r²SCAN+rVV10 predicts that 16-formula-unit rock-salt MgO supercell with 2 Hf_Mg and 2 V_Mg (lowest-energy config. found, stress = 0, SG C2/m, pseudocubic a ≤ b ≤ c) (remark: not checked against measurements) has a lattice constant a of 4.152 Å, a lattice constant b of 4.276 Å, a lattice constant c of 4.276 Å, a volume per formula unit of 18.98 Å³ and a largest deviation of a cell angle from 90° of 0.4 degrees.